DFT results

With HISS, we obtain for Rb₂NiAs₂ (space group Cmcm) a computed bandgap of 1.99 eV.